Within transition-state theory on HSE06-D3(BJ)//r²SCAN+rVV10, the reaction O-H* + (O)2HfCl2* → (O)3HfCl* + HCl (later ligand exchange; following O-H* + HfCl4 → O-HfCl3* + HCl and then O-H* + O-HfCl3* → (O)2HfCl2* + HCl; the grafted Hf is bonded to two O and one OH of the surface) on amorphous SiO$_2$ with 4.1 OH/nm² (cell cross-section 1.45 nm² parallel to the surface) (remark: r2SCAN+rVV10 missed its lab check on barriers; one patch of a glass that a learned potential made; the products lie above the transition state) is found to have a log10 of the rate constant of crossing the barrier in s⁻¹ (100 °C) of 1.2, a log10 of the rate constant of crossing the barrier in s⁻¹ (200 °C) of 3.7, a log10 of the rate constant of crossing the barrier in s⁻¹ (300 °C) of 5.4 and a log10 of the rate constant of crossing the barrier in s⁻¹ (400 °C) of 6.6.

A vacant O site complexed with a Li dopant on a Zn site in IGZO (InGaZnO$_4$) [P2/m, monoclinic] (ordered cations, at the O site with nearest neighbours 3 In + 1 Zn (d$_{avg}$ = 2.12 Å), spin moment 1 μB in the 0 charge state and 0 μB in the -1 charge state) was studied in DFT-r2SCAN (remark: one charge is never the lowest (negative U); one charge would lose its carrier to a band; such values missed their lab check), where its relaxation energy (charge 0, from the geometry of charge -1) equals 0.85 eV, its Huang Rhys factor (charge 0, from the geometry of charge -1) equals 35, its effective phonon energy (charge 0, along the 0/-1 configuration coordinate) equals 19 meV, its relaxation energy (charge -1, from the geometry of charge 0) equals 0.65 eV, its Huang Rhys factor (charge -1, from the geometry of charge 0) equals 24 and its effective phonon energy (charge -1, along the 0/-1 configuration coordinate) equals 19 meV.

The reaction [C2H3O2]* + MoO2Cl2 → Cl* + [C2H3O2]MoO2Cl* at a full inhibitor layer of acetic acid (bound by AcOH → C2H3O2* + ½ H2; 7.6 per nm²) on bare Ru(0001) (1.57 nm² cell) was studied in optB88-vdW//r²SCAN+rVV10 (remark: not checked against measurements), where its reaction energy (from the separated reactants to the adsorbed products) equals 0.35 eV.

the gas-phase dissociative ionization e⁻ + SiMe2(OH)2 → SiMe(OH)2⁺ + CH3 + 2 e⁻ was studied in B2GP-PLYP-D3(BJ)//ωB97X-D3(BJ) (remark: not checked against measurements), where its thermochemical threshold energy at 0 K equals 10.24 eV.

Within scalar-relativistic Hartree-Fock, a pair of neutral Rh and Os atoms in vacuum (lowest state found, E(AB) − E(A) − E(B)) (remark: not checked against measurements) is found to have an interaction energy (0.4 Å apart) of 7725.3 eV, an interaction energy (0.45 Å apart) of 5347.5 eV, an interaction energy (0.5 Å apart) of 3785.1 eV, an interaction energy (0.6 Å apart) of 2046.4 eV, an interaction energy (0.7 Å apart) of 1173.8 eV and an interaction energy (0.8 Å apart) of 683.6 eV.

Within transition-state theory on HSE06-D3(BJ)//r²SCAN+rVV10, the reaction O-H* + Mo(C6H6)2 → O-Mo(C6H6)(C6H6·H)* on amorphous WO$_3$, OH coverage 4.1 nm⁻² (native WOx model) (lateral cell area 1.46 nm², under 10 Pa of gas) (remark: r2SCAN+rVV10 missed its lab check on sticking probabilities; a lower path may exist; a spin crossing wasn't calculated; a structure isn't fully relaxed; an electron probably moves on adsorption; its electronic state is in doubt; may be too low, as electrons probably enter the slab's coarsely sampled conduction band; one patch of a glass that a learned potential made; the adsorbed molecule is an ion; the path was followed in a higher electronic state; the product can fall back, so it assumes a further step that takes 1 s; with estimated vibrations) is found to have a log10 of the net rate per site in s⁻¹, ignoring competing reactions (150 °C) of -5.0, a log10 of the net rate per site in s⁻¹, ignoring competing reactions (250 °C) of -4.6, a log10 of the net rate per site in s⁻¹, ignoring competing reactions (350 °C) of -5.8 and a log10 of the net rate per site in s⁻¹, ignoring competing reactions (450 °C) of -6.8.

Within RPBE//r²SCAN+rVV10, the reaction BuSH → SBu* + H* (by S-H scission; BuSH = butanethiol) on clean (111) surface of copper (cell footprint 0.88 nm²) (remark: r2SCAN+rVV10 missed its lab check on barriers) is found to have an activation barrier (from the adsorbed state) of 0.56 eV and a transition-state energy (relative to the separated reactants) of 0.78 eV.

a Wulff-shaped particle of tetragonal (P42/nmc) HfO2 (with water at a chemical potential of -1.5 eV from a free molecule's energy at 0 K, from bulk and surface energies alone) was studied in r²SCAN+rVV10 (remark: this method missed its lab check; rough under about 2 nm), where its equivalent sphere diameter below which it is more stable than the monoclinic (P21/c) phase (at that phase's density) equals 0.64 nm.

Within RPBE//rev-vdW-DF2, ruthenium(III) bromide (RuBr$_3$) [P6$_3$/mcm, hexagonal] (remark: not checked against measurements; has imaginary modes; open d shells are described poorly without a U) is found to have a harmonic free energy of formation at 200 °C (from solid Ru and Br2 gas at 1 bar) of 0.042 eV/atom, a harmonic free energy of formation at 300 °C (from solid Ru and Br2 gas at 1 bar) of 0.102 eV/atom and a harmonic free energy of formation at 400 °C (from solid Ru and Br2 gas at 1 bar) of 0.161 eV/atom.

Within r²SCAN ΔSCF on r²SCAN+rVV10 geometries, an O atom (in CO; bonded to C) of reacted tricarbonyl(1,3-cyclohexadiene)ruthenium (split into C8H8O2Ru (on Mo and O) and CO (on Mo)) on Mo(110) slab with a p(2×1) array of O adatoms in threefold-coordinated hollows (½ monolayer) (coverage = 0.89/nm2) (remark: not checked against measurements; other products may be lower) is found to have a core-level O 1s binding-energy shift (relative to O bonded to C in gaseous Ru(chd)(CO)3, after adding the adsorbate-free surface's work function) of -2.79 eV, an initial-state part of the O 1s shift (relative to O bonded to C in gaseous Ru(chd)(CO)3, after adding the adsorbate-free surface's work function) of 0.19 eV and a final-state (screening) part of the O 1s shift (relative to O bonded to C in gaseous Ru(chd)(CO)3, after adding the adsorbate-free surface's work function) of -2.98 eV.

Cr(CO)$_6$ adsorbed on the amorphous Al$_2$O$_3$ surface carrying 7.2 OH per square nanometre (intact molecule, surface coverage 0.90 nm^-2) was studied in ωB97M-V//r²SCAN+rVV10 (remark: not checked against measurements; one small patch, and a learned potential made the glass; the surface is metastable, as it has a lower form; a bond of the surface opens), where its adsorption energy (negative if bound) equals -0.85 eV.

Within DFT-HSE06, interstitial O near the interface of amorphous HfO2 on amorphous InGaZnO4 (1.4 Å into the amorphous InGaZnO4 from interface 1, bonded to 1 O at charge +2, bonded to 1 Ga + 3 Zn at charge -2) (remark: one site in one model; the defect moves or rebonds away from this site; this method missed its lab check) is found to have an isotropic O-17 hyperfine coupling of the atom with the most spin (charge state +2) of -43.0 MHz.

Within DFT (LDA), wurtzite GaN with Zn on 4.17% of the cation sites and O on 4.17% of the anion sites (stress-free, one quasi-random Ga46Zn2N46O2 cell) (remark: not checked against measurements) is found to have a longitudinal sound speed along c at open circuit of 8.04 km/s.

an unsupported 5-cation-layer slab model of the rutile (P42/mnm) SnO$_2$ (101) surface (pristine surface) was studied in one-shot HSE06 on r²SCAN+rVV10 orbitals and geometries (remark: not checked against measurements; the k-mesh can miss a band edge), where its ionisation energy (mean of both faces) equals 8.39 eV.

MoOCl4 adsorbed on bare TiSi$_2$(001) in the C54 phase (lateral cell area 1.57 nm², under 10 Pa of gas) was studied in transition-state theory on rev-vdW-DF2//r²SCAN+rVV10 (remark: not checked against measurements; a lower, reacted state exists; the slab has a lower form), where its log10 of the equilibrium fractional coverage by the intact molecule, ignoring reactions (250 °C) equals 0.0.

Within transition-state theory on optB88-vdW//r²SCAN+rVV10, the reaction Hf(NMe2)4 → Hf(NMe2)3* + NMe2* (Hf(NMe2)4 = tetrakis(dimethylamido)hafnium) at a full inhibitor layer of pyridine (bound by pyridine → C5H4N* + ½ H2; 4.7 per nm²), less one molecule per cell, on clean (110) surface of tungsten (lateral cell area 1.48 nm², under 10 Pa of gas) (remark: not checked against measurements; the inhibitors move aside, over an unknown barrier; with estimated vibrations) is found to have a log10 of the rate constant of the reaction from the adsorbed state in s⁻¹ (250 °C) of -20.0.

Within TASK on r²SCAN geometries, Ga-doped ZnO (P63mc, 2.08% of Zn sites substituted, 8.8×10²⁰ cm⁻³) (periodic charge-neutral doping, pristine r2SCAN lattice constants, SOC not included) (remark: not checked against measurements) is found to have a shift of the valence band edge on doping (aligned at the host's cores) of -0.025 eV, a spectral weight kept by the valence band edge of 94 %, a share of the valence band edge on Ga of 0.1 %, a shift of the conduction band edge on doping (aligned at the host's cores) of -0.098 eV, a spectral weight kept by the conduction band edge of 99 % and a share of the conduction band edge on Ga of 2.0 %.

interstitially incorporated Sc in amorphous SiO$_2$ (net charge +2, Fermi energy at midgap, cell average over ground-state sites) was studied in PBEsol on r²SCAN geometries (remark: not checked against measurements; a learned potential made the glass), where its solution energy (against bulk Sc) equals 0.47 eV and its solution energy (against a free Sc atom) equals -4.06 eV.

Within transition-state theory on r²SCAN+rVV10, SiHCl3 adsorbed on H/Si(110) (1 H on each first-layer Si) (lateral cell area 1.25 nm², under 10 Pa of gas) (remark: not checked against measurements) is found to have a log10 of the equilibrium fractional coverage by the intact molecule, ignoring reactions (250 °C) of -9.8.

Within PBEsol (partly with r²SCAN force constants) + T-matrix and Boltzmann transport, interstitial P in magnesium oxide (MgO) (1E20 defects/cc, defect charge +3, free-carrier scattering off) (remark: the same calculation in r2SCAN missed its lab check on dopants that give free carriers; the defect's scattering is probably a little low) is found to have a lattice thermal conductivity at 300 K (with only the defect's force-constant change, as if it had no mass) of 30.6 W/(m K).

Within RPBE//r²SCAN+rVV10, the removal of one surface atom as Ru(g) on RuAl(110) surface carrying 1.0 adsorbed oxygen atoms per nm², with no adsorbates beforehand (simulation cell with a 1.00 nm² cross-section parallel to the surface) (remark: not checked against measurements; an upper bound; r2SCAN+rVV10's magnetism here may be an artefact) is found to have a removal energy (at the easiest site found, with any ligands taken from the surface) of 6.75 eV.

An O atom (bonded to H and C, and to Zr of the surface; donating an H bond to O) of intact adsorbed hexafluoroacetylacetone (enol) on bare monoclinic ZrO2(-111) (coverage 0.75 per nm²) was studied in r²SCAN ΔSCF on r²SCAN+rVV10 geometries (remark: its lab check passed, but had no case like this; at best metastable, as a reacted form is lower), where its core-level O 1s binding energy (from the vacuum level of the adsorbate-free surface, calibrated to one measured line) equals 538.38 eV, its core-level O 1s binding-energy shift (relative to the substrate's own line) equals 3.23 eV, its initial-state part of the O 1s shift (relative to the substrate's own line) equals 1.76 eV and its final-state (screening) part of the O 1s shift (relative to the substrate's own line) equals 1.47 eV.

Within rev-vdW-DF2, the reaction Al(acac)(CH3)* → Al(acac)* + CH3* on Al/Rh-terminated RhAl(110) (acac: acetylacetonate) is found to have a Al-C distance in the transition state (breaking bond) of 2.62 Å, a magnitude of the transition state's imaginary frequency (rigid slab) of 150 cm-1, a net Bader charge on the adsorbate in the transition state of 0.39 e and a zero-point correction to the forward barrier of 0.00 eV.

Within HSE06 ΔSCF on r²SCAN+rVV10 geometries, a surface Si atom (bonded to O and 3 C; 1.6 Å below the surface's top heavy atom; one of 12 alike) of 4H-SiC(0001), with one OH on each top Si atom (remark: an idealized termination) is found to have a core-level Si 2p3/2 binding energy (from the vacuum level, calibrated to one measured line) of 105.81 eV and a core-level Si 2p3/2 binding-energy shift (relative to the substrate's own line) of 0.35 eV.

Ni migration by the vacancy mechanism in Ta [Im-3m] (on Ta's site, paired with a vacancy of Ta) was studied in DFT-r2SCAN (remark: this method missed its lab check on differences between solutes), where its activation energy of diffusion with equilibrium vacancies equals 4.21 eV and its activation energy of diffusion at a fixed vacancy concentration equals 1.04 eV.

An O atom (bonded to 3 In and 1 Zn; 3.86 Å from the defect) at interstitial H (charge -1; as H on metal; nearest metals In at 1.7 Å, In at 3.1 Å, In at 3.3 Å, Ga at 3.6 Å and Zn at 3.7 Å) in amorphous In-Ga-Zn-O (In:Ga:Zn = 3:1:2) was studied in DFT-r2SCAN (remark: not checked against measurements; a learned potential made the glass; usually not the lowest form at this charge; without the cell's charged background, about 0.2 eV higher per unit of positive charge; with the core hole its sign may differ), where its initial-state O 1s binding-energy shift (relative to its element's mean in the defect-free film) equals -0.21 eV and its initial-state O 1s binding-energy shift (relative to the same atom without the defect) equals -0.08 eV.

Within ωB97M-V/SMD//B3LYP-D4 with no outer waters, aqueous [Cr(C2H6O7P2)(H2O)4]⁺ (octahedral, quartet, ligand bound by 2 phosphoryl O, protonated at alcohol O and phosphoryl O ×2; ligand, in any protonation state: 1-hydroxyethane-1,1-diphosphonate) is found to have a HOMO energy of -10.166 eV, a LUMO energy (may be a diffuse state) of 0.092 eV, a continuum solvation energy of -499.0 kJ/mol and a dipole moment (about the center of mass) of 25.75 D.

the elementary step CH$_3$CH(CH$_3$)NCH$_2$* + * → CH$_3$CH(CH$_3$)NCH* + H* on CoSi$_2$(111) with Si termination was studied in RPBE//rev-vdW-DF2, where its activation barrier from the adsorbed reactant equals 0.53 eV and its energy of the transition state relative to the gas-phase reactant equals 0.25 eV.

Within r²SCAN on r²SCAN+rVV10 geometries, the adsorbed product of the step N-H* + Hf(MeCp)2Me(OMe) → N-Hf(MeCp)2(OMe)* + CH4 on β-Si3N4(0001) with 6.0 NH2 and 6.0 NH per nm² (coverage 0.67 per nm²) (remark: the product may have lower forms) is found to have a shift of the vacuum level by the adsorbate (relative to the adsorbate-free surface) of -0.15 eV.

one K atom adsorbed on freestanding graphene with an SW defect was studied in rev-vdW-DF2 on r²SCAN+rVV10 geometries (remark: not checked against measurements), where its barrier to pass through the sheet from where it lands equals 11.80 eV.

Within transition-state theory on optB88-vdW//r²SCAN+rVV10, the reaction Mo(MeCp)(CO)2(NO) → Mo(MeCp)(CO)2(NO)* (between the inhibitors; Mo(MeCp)(CO)2(NO) = dicarbonyl(methylcyclopentadienyl)(nitrosyl)molybdenum) at a full inhibitor layer of acetylacetone (enol) (bound by Hacac → C5H7O2* + ½ H2; 3.4 per nm²), less one molecule per cell, on bare TiN(100) surface (lateral cell area 1.78 nm², under 10 Pa of gas) (remark: not checked against measurements; from a constrained structure, not a true saddle; the top may be a constrained point on the way into the layer; with estimated vibrations) is found to have a log10 of the rate constant of the reaction from the adsorbed state in s⁻¹ (250 °C) of 4.7.

Within DFT-r2SCAN, interstitial K in cubic yttrium oxide (remark: this charge state isn't settled) is found to have a distance from the K atom to its nearest neighbour, O (charge 0) of 2.43 Å and a distance from the K atom to its nearest neighbour, O (charge -1) of 2.43 Å.